TPSS run on trigonal divanadium carbide (V2C) [P-3m1, No. 164], cell parameters taken from Ta2C finished: near-Fermi-level density of states (DOS, window half-width ≈ 0.2 eV) = 1.179 states/eV per atom, average v_F = 1.435 10⁵ m/s
r2SCAN+rVV10 run on ZrTiSe4 [P2/m], -2% biaxial strain in the (001) plane finished: near-Fermi-level density of states (DOS, window half-width ≈ 0.2 eV) = 0.117 states/eV per atom
v2-sregTM run on YCr3Ni2 [P6/mmm] finished: near-Fermi-level density of states (DOS, window half-width ≈ 0.2 eV) = 1.421 states/eV per atom
r2SCAN run on orthorhombic Fe5CoPd3Pt [Pmm2, No. 25] finished: near-Fermi-level density of states (DOS, window half-width ≈ 0.2 eV) = 0.699 states/eV per atom, degree of spin polarisation around E_F = -65.05 %, maximum spin magnetic moment on a single atom = 3.311 μ_B
N12 run on rhombohedral Ni2AuSn4 [R-3m, No. 166], under 4 GPa finished: near-Fermi-level density of states (DOS, window half-width ≈ 0.2 eV) = 0.360 states/eV per atom
r2SCAN run on SrCoNi4 [P-6m2] finished: near-Fermi-level density of states (DOS, window half-width ≈ 0.2 eV) = 1.095 states/eV per atom, degree of spin polarisation around E_F = -77.13 %, maximum spin magnetic moment on a single atom = 1.979 μ_B
rVV10 run on Ta3Nb2CN4 [P3m1] finished: near-Fermi-level density of states (DOS, window half-width ≈ 0.2 eV) = 0.319 states/eV per atom
r2SCAN run on monoclinic Pd8Al [C2/m, No. 12], cell parameters taken from Au8Al (remark: doubtful) finished: near-Fermi-level density of states (DOS, window half-width ≈ 0.2 eV) = 1.224 states/eV per atom
r2SCAN run on trigonal Y2ZrC3 [P-3m1, No. 164] finished: near-Fermi-level density of states (DOS, window half-width ≈ 0.2 eV) = 0.596 states/eV per atom
WC run on tetragonal YPt2Ge2 [P4/nmm, No. 129], under 9 GPa finished: near-Fermi-level density of states (DOS, window half-width ≈ 0.2 eV) = 0.448 states/eV per atom
OFR2 run on orthorhombic CrRh [Pmma, No. 51], under +1.8% shear between [010] and [001] finished: near-Fermi-level density of states (DOS, window half-width ≈ 0.2 eV) = 1.023 states/eV per atom, average v_F = 3.465 10⁵ m/s, E_strained − E_unstrained = 1.479 meV per atom, τ = 2.099 GPa
r2SCAN+D3(BJ) run on hexagonal nickel disulfide (NiS2) [P6_3mc, No. 186], uniaxial strain ∥ [11-20]: -2.4% finished: near-Fermi-level density of states (DOS, window half-width ≈ 0.2 eV) = 0.296 states/eV per atom, E_strained − E_unstrained = 4.908 meV per atom, uniaxial stress (tension positive) = -4.077 GPa